Q: What does DFT (r2SCAN) give for an AuNiO4Rb2(011) slab in Amm2?
A: The surface energy is 0.19 J m⁻².

Task: estimate the DFT (r2SCAN) result for an As2CuO7Sc(20-1) slab in C2 (remark: may be polar).
Answer: surface energy 0.56 J m⁻²

Task: estimate the DFT (r2SCAN) result for an OsZr3(211) slab in I-42m.
Answer: surface energy 1.83 J m⁻²

Q: What does DFT (r2SCAN) give for the (201) surface of SmPdGa in Pnma?
A: The surface energy is 1.24 J m⁻².